Simulation summary

| Formula | Symmetry | Functional | Result |
|---|---|---|---|
| Ce$_{3}$CoSn | Pm-3m, no. 221 | optB86b-vdW+U | net magnetic moment μ 0.40 Bohr magnetons per atom |
| BeHg3S4 | I-42m | PBEsol | single-crystal elastic constant C13 58.74 GPa; single-crystal elastic constant C33 85.42 GPa; single-crystal elastic constant C44 31.09 GPa; Hill-averaged Poisson ratio 0.348; v$_{L}$ (polycrystal) 3.763 km s⁻¹; S-wave velocity of the polycrystalline material 1.816 km s⁻¹ |